DFT results

With RPBE on r²SCAN geometries, we obtain for vacancy-mediated antimony diffusion in hexagonal WC in P-6m2, no. 187 (replacing carbon, with a carbon-site vacancy as its partner) (remark: the same calculation in r2SCAN missed its lab check) an activation energy of diffusion at a fixed vacancy concentration of 3.64 eV.